Computed values

Compound, Functional, Remark, Electron barrier [eV], Hole barrier [eV]
Hf₅Ge₃/GaN(0001̄) contact, r2SCAN with HSE06 band edges, this method failed its lab check, 0.95, 2.20